Relaxed structures from a DFT study of Ca on Si's site in SiC (P63mc); 4H polytype, on the quasi-cubic site of Si

They can include metastable forms, forms that only their symmetry keeps from distorting, and reference structures, such as a clean host or a free molecule. Many lattices were held, and may come from another functional. Learned potentials proposed many of the starting structures, and made any amorphous part.

A supercell with the defect (80 C, 1 Ca and 79 Si atoms, net moment 2 μB), relaxed in HSE06:
160
Lattice="-6.1558 10.6622 0 7.6948 -2.6655 -10.0772 -12.3116 -5.3311 0" pbc="T T T"
Si -6.152 -5.302 -10.072
Si -3.107 -5.334 -10.074
Si -0.083 -5.347 -10.067
Si 1.51 -2.6 -10.057
Si 4.659 -2.585 -10.056
Si -9.205 -0.008 -10.074
Si -6.163 -0.027 -10.075
Si 0.007 0.005 -10.07
Si -10.759 2.67 -10.076
Si 0.086 5.312 -10.057
C -6.157 -5.325 -8.182
C -3.082 -5.33 -8.185
C -7.696 -2.668 -8.184
C -4.617 -2.664 -8.188
C -1.539 -2.666 -8.188
C 1.543 -2.663 -8.181
C 4.619 -2.663 -8.18
C -9.23 -0.002 -8.186
C -6.158 -0.005 -8.184
C -3.077 0.001 -8.187
C 0.006 0.001 -8.184
C 3.077 -0.003 -8.19
C -10.771 2.666 -8.188
C -7.695 2.665 -8.193
C -4.617 2.665 -8.193
C -1.536 2.667 -8.188
C 1.538 2.666 -8.189
C -6.157 5.328 -8.189
C 0.003 5.33 -8.18
C -3.076 5.336 -7.97
Si -4.619 -6.22 -7.556
Si -3.082 -3.552 -7.557
Si 0.002 -3.559 -7.562
Si -6.153 -3.549 -7.552
Si -7.696 -0.89 -7.557
Si -4.615 -0.889 -7.559
Si -1.537 -0.886 -7.563
Si 4.615 -0.886 -7.552
Si -9.232 1.776 -7.559
Si -6.152 1.78 -7.566
Si -3.078 1.785 -7.565
Si -0.005 1.78 -7.556
Si 3.073 1.774 -7.562
Si -7.695 4.44 -7.559
Si 1.541 4.44 -7.551
Si 0.002 7.107 -7.553
Si 1.539 -0.888 -7.549
Si -4.6 4.446 -7.534
Si -1.555 4.447 -7.53
Si -3.076 7.091 -7.52
C -7.7 -6.218 -5.665
C -9.243 -3.559 -5.671
C -3.082 -3.55 -5.656
C -6.153 -3.549 -5.652
C -10.769 -0.889 -5.658
C -7.698 -0.889 -5.665
C -4.616 -0.889 -5.658
C -1.538 -0.887 -5.669
C 1.535 -0.888 -5.657
C -12.313 1.777 -5.657
C -9.235 1.778 -5.663
C -6.159 1.782 -5.674
C -3.079 1.789 -5.67
C -0.002 1.775 -5.661
C -10.776 4.442 -5.664
C -7.696 4.441 -5.671
C -6.147 7.102 -5.669
C -4.639 4.43 -5.635
C -1.515 4.433 -5.632
C -3.076 7.135 -5.628
Si -7.708 -2.669 -5.059
Si -1.525 -2.669 -5.062
Si -6.158 0.013 -5.063
Si -3.074 0.017 -5.063
Si -9.229 5.327 -5.051
Si -3.077 5.331 -5.059
Si -6.162 -5.334 -5.048
Si -4.615 -2.661 -5.02
Si -12.307 -0.001 -5.028
Si -9.233 0.002 -5.04
Si -0.001 0.002 -5.041
Si 3.075 -0.001 -5.04
Si -13.85 2.671 -5.027
Si -10.774 2.667 -5.037
Si -7.694 2.668 -5.046
Si -4.622 2.667 -5.036
Si -1.535 2.669 -5.033
Si 1.534 2.665 -5.042
Si -6.157 5.326 -5.034
Si -4.613 8 -5.03
C -10.781 -2.667 -3.153
C -7.722 -2.676 -3.181
C -6.159 0.025 -3.183
C -3.071 0.028 -3.181
C -7.693 2.67 -3.158
C -12.329 5.32 -3.173
C -9.216 5.324 -3.177
C -3.078 5.329 -3.154
C -7.668 7.988 -3.182
C -9.237 -5.334 -3.149
C -4.616 -2.66 -3.07
C -12.306 0.005 -3.14
C -9.234 0.002 -3.148
C -0.001 0 -3.148
C -13.847 2.662 -3.143
C -10.77 2.669 -3.146
C -4.617 2.663 -3.145
C -1.539 2.669 -3.146
C -6.156 5.332 -3.145
C -4.613 7.995 -3.144
Si -6.222 -1.74 -2.586
Si -3.01 -1.739 -2.592
Si -10.772 -4.442 -2.52
Si -7.695 -4.447 -2.53
Si -12.314 -1.771 -2.52
Si -9.249 -1.777 -2.526
Si -13.853 0.885 -2.519
Si -10.772 0.894 -2.515
Si -7.698 0.9 -2.529
Si -4.615 0.89 -2.534
Si -1.53 0.903 -2.524
Si -15.384 3.55 -2.519
Si -12.314 3.548 -2.511
Si -9.228 3.554 -2.518
Si -6.155 3.555 -2.522
Si -3.078 3.557 -2.523
Si -10.772 6.143 -2.528
Si -7.693 6.218 -2.528
Si -4.612 6.217 -2.521
Si -6.141 8.885 -2.523
C -6.518 -1.569 -0.759
C -2.697 -1.562 -0.761
C -10.769 5.904 -0.727
C -10.767 -4.441 -0.624
C -12.318 -1.766 -0.623
C -9.289 -1.776 -0.628
C -13.861 0.869 -0.622
C -10.776 0.889 -0.62
C -7.717 0.915 -0.63
C -4.613 0.878 -0.629
C -1.504 0.934 -0.625
C -15.376 3.55 -0.623
C -12.338 3.506 -0.619
C -9.209 3.515 -0.624
C -6.151 3.552 -0.624
C -3.083 3.551 -0.623
C -13.845 6.216 -0.632
C -7.696 6.217 -0.628
C -4.613 6.217 -0.622
C -6.102 8.889 -0.626
Ca -10.768 8.067 -0.178
Si -12.315 0.004 -0.001
Si -9.247 0.001 -0.001
Si -10.773 2.662 -0.002
Si -4.618 2.669 -0.001
Si -15.386 5.325 -0.004
Si -12.314 5.28 -0.008
Si -9.23 5.29 -0.003
Si -6.153 5.328 -0.002
Si -3.082 5.322 0.001

A supercell with the defect (80 C, 1 Ca and 79 Si atoms), relaxed in HSE06:
160
Lattice="-6.1558 10.6622 0 7.6948 -2.6655 -10.0772 -12.3116 -5.3311 0" pbc="T T T"
Si -6.157 -5.302 -10.073
Si -3.104 -5.328 -10.076
Si 4.642 -2.58 -10.058
Si -9.202 -0.005 -10.074
Si -6.169 -0.027 -10.074
Si 0.008 0 -10.071
Si -4.676 2.599 -10.064
Si -1.491 2.604 -10.055
Si 4.612 2.657 -10.076
Si 0.095 5.326 -10.054
C -6.159 -5.325 -8.183
C -3.084 -5.331 -8.185
C -7.695 -2.667 -8.184
C -4.617 -2.664 -8.187
C -1.539 -2.665 -8.188
C 1.54 -2.663 -8.19
C 4.616 -2.663 -8.182
C -9.229 -0.001 -8.185
C -6.156 -0.004 -8.183
C -3.078 0.002 -8.187
C 0.003 0.006 -8.184
C 3.074 -0.001 -8.191
C -10.772 2.666 -8.189
C -7.695 2.666 -8.193
C -4.62 2.667 -8.188
C -1.534 2.669 -8.18
C 1.538 2.669 -8.188
C -6.157 5.331 -8.194
C 0.005 5.332 -8.179
C -3.072 5.331 -7.971
Si -4.619 -6.22 -7.56
Si -3.08 -3.552 -7.56
Si 0.006 -3.559 -7.566
Si -6.154 -3.549 -7.552
Si -7.695 -0.891 -7.553
Si -4.617 -0.892 -7.555
Si -1.536 -0.888 -7.564
Si 1.537 -0.895 -7.557
Si 4.61 -0.886 -7.556
Si -9.232 1.778 -7.559
Si -6.158 1.778 -7.558
Si -3.08 1.783 -7.561
Si 3.074 1.774 -7.56
Si -7.69 4.445 -7.567
Si 0 7.111 -7.554
Si 0.002 1.777 -7.549
Si 1.544 4.443 -7.548
Si -4.606 4.456 -7.535
Si -1.552 4.454 -7.518
Si -3.085 7.092 -7.532
C -7.703 -6.219 -5.668
C -9.24 -3.558 -5.669
C -6.152 -3.551 -5.652
C -3.079 -3.553 -5.659
C -10.767 -0.888 -5.656
C -7.695 -0.891 -5.662
C -4.615 -0.892 -5.655
C -1.538 -0.887 -5.67
C 1.535 -0.888 -5.661
C -12.314 1.776 -5.659
C -9.234 1.776 -5.663
C -6.157 1.777 -5.67
C -3.078 1.789 -5.669
C 0 1.776 -5.657
C -10.776 4.44 -5.668
C -7.692 4.438 -5.675
C -6.146 7.102 -5.67
C -4.638 4.43 -5.636
C -1.513 4.432 -5.626
C -3.077 7.133 -5.635
Si -6.166 -5.338 -5.059
Si -1.523 -2.67 -5.065
Si -3.074 0.016 -5.062
Si -9.224 5.323 -5.065
Si -3.078 5.332 -5.06
Si -7.704 -2.668 -5.047
Si -4.612 -2.665 -5.019
Si -12.304 -0.001 -5.025
Si -9.229 0 -5.035
Si -6.156 0.007 -5.049
Si 0.001 0.001 -5.041
Si 3.073 -0.001 -5.042
Si -13.853 2.669 -5.033
Si -10.773 2.664 -5.041
Si -7.692 2.666 -5.046
Si -4.622 2.667 -5.034
Si -1.533 2.668 -5.03
Si 1.538 2.666 -5.037
Si -6.157 5.327 -5.037
Si -4.612 8 -5.034
C -9.237 -5.335 -3.15
C -7.712 -2.677 -3.173
C -6.153 0.015 -3.175
C -3.071 0.027 -3.182
C -7.689 2.663 -3.158
C -12.332 5.311 -3.182
C -9.211 5.314 -3.185
C -3.078 5.329 -3.154
C -7.666 7.988 -3.182
C -10.778 -2.666 -3.15
C -4.611 -2.669 -3.071
C -12.305 0.004 -3.139
C -9.23 -0.002 -3.144
C 0 0 -3.148
C -13.848 2.66 -3.146
C -10.769 2.664 -3.149
C -4.617 2.662 -3.145
C -1.539 2.668 -3.144
C -6.156 5.332 -3.145
C -4.612 7.995 -3.146
Si -3.01 -1.739 -2.596
Si -10.772 6.143 -2.593
Si -10.772 -4.44 -2.521
Si -7.698 -4.443 -2.531
Si -12.313 -1.773 -2.517
Si -9.24 -1.78 -2.514
Si -6.221 -1.741 -2.52
Si -13.853 0.883 -2.521
Si -10.768 0.887 -2.514
Si -7.691 0.891 -2.516
Si -4.618 0.888 -2.528
Si -1.531 0.902 -2.523
Si -12.315 3.54 -2.524
Si -9.224 3.544 -2.53
Si -15.384 3.551 -2.521
Si -6.154 3.553 -2.523
Si -3.079 3.557 -2.522
Si -7.69 6.219 -2.536
Si -4.611 6.218 -2.523
Si -6.138 8.886 -2.526
C -2.695 -1.552 -0.763
C -10.774 5.789 -0.763
C -6.41 -1.63 -0.722
C -10.77 -4.438 -0.624
C -12.323 -1.766 -0.622
C -9.29 -1.781 -0.62
C -13.86 0.874 -0.622
C -10.775 0.887 -0.62
C -7.715 0.928 -0.622
C -4.621 0.885 -0.628
C -1.509 0.932 -0.624
C -12.332 3.505 -0.626
C -9.221 3.522 -0.63
C -15.375 3.554 -0.623
C -6.157 3.56 -0.625
C -3.087 3.554 -0.622
C -13.85 6.224 -0.633
C -7.699 6.228 -0.629
C -4.614 6.221 -0.622
C -6.098 8.893 -0.627
Ca -10.69 7.952 -0.176
Si -12.299 -5.323 0.001
Si -7.733 -2.641 -0.012
Si -12.315 0.002 -0.001
Si -9.238 -0.002 -0.004
Si -6.192 0.012 -0.007
Si -10.775 2.653 0.001
Si -4.624 2.666 -0.003
Si -15.39 5.333 -0.004
Si -6.148 5.33 0
